Simulation summary

According to RPBE//r2SCAN+rVV10, the reaction O-VOCl2* + H → O-VOCl* + HCl (ligand's removal by a hydrogen atom; following O-H* + VOCl3 → O-VOCl2* + HCl; the grafted V is bonded to one O of the surface) on α-cristobalite SiO₂(101) surface with a single-silanol density of 4.9 nm⁻² (cell cross-section 1.63 nm² parallel to the surface) (remark: not checked against measurements) has an adsorption energy before reaction, E(adsorbed) − E(separated) of 0.04 eV, a reaction energy from separated reactants to separated products of -1.24 eV, a pre-desorption reaction energy, from separated reactants to adsorbed products of -1.29 eV and a desorption energy of the volatile product of 0.05 eV.